Calculated properties

Within r2SCAN, the dilute limit of Co doping in MnPt (space group P4/mmm, no. 123) (remark: it replaces Mn) is found to have a heat of solution at saturation of 0.12 eV, a change of volume of -1.8 Å³ per solute atom and a solute moment of 2.2 μB.
The dilute limit of Nb doping in AlB2Fe2 MAB phase was studied in r2SCAN (remark: it replaces Fe), where its heat of solution at saturation equals 1.83 eV, its change of volume equals 7.7 Å³ per solute atom and its solute moment equals -0.1 μB.
Within r2SCAN+rVV10, the dilute limit of Al doping in Nb3Te4 (space group P63/m, no. 176) (remark: it replaces Nb) is found to have a heat of solution at saturation of 1.65 eV and a change of volume of 10.3 Å³ per solute atom.
A dilute Sn solute in rock-salt ZrC (space group Fm-3m) was studied in r2SCAN (remark: it replaces Zr), where its heat of solution at saturation equals 3.92 eV and its change of volume equals 0.8 Å³ per solute atom.